Formula  Space group  Case  Method  Remark  Result
alpha-quartz silica  P3$_2$21  gallium on the silicon site adjacent to arsenic on the silicon site, lowest-energy configuration for each charge state  HSE06  not checked against measurements  transition level above valence band (+1/0) 0.49 eV; pressure coefficient of the transition level's height above the valence band (+1/0) 20 meV/GPa; pressure coefficient of the transition level's depth below the conduction band (+1/0) 85 meV/GPa
an extra Ir atom in amorphous sp²-bonded BN  -  mean over cells' lowest sites  PBEsol on r2SCAN geometries  not checked against measurements; the glass is a bond-switching model; the guest binds to a flaw of the glass in some cells; an electronic state is unsure  transition level above valence band (+2/+1) 0.05 eV